DFT (r2SCAN) gives interstitial Ru in ordered In0.25Al0.75P (P-43m) (chemically ordered alloy) a distance from the Ru atom to its nearest neighbour, Al (charge +2) of 2.54 Å, a distance from the Ru atom to its nearest neighbour, Al (charge +1) of 2.50 Å, a distance from the Ru atom to its nearest neighbour, Al (charge 0) of 2.47 Å and a distance from the Ru atom to its nearest neighbour, P (charge -1) of 2.47 Å.